r2SCAN run on Ba3Ga2O6 in I4/mmm finished: density ρ = 6.33 g/cc, energy relative to the most stable decomposition products = 80 meV/atom, cohesive energy (E_coh) = 5.16 eV atom⁻¹
r²SCANh run on In31TiN32 in Pm-3m finished: density ρ = 8.44 g/cc, energy relative to the most stable decomposition products = 195 meV/atom
r2SCAN run on HfNbGe in I4/mmm finished: density ρ = 10.44 g/cc, energy relative to the most stable decomposition products = 7 meV/atom, cohesive energy (E_coh) = 6.25 eV atom⁻¹, DOS at the Fermi level = 0.45 per eV per atom
r²SCAN+D4 run on AlSiS in R-3m finished: density ρ = 2.25 g/cc, energy relative to the most stable decomposition products = 23 meV/atom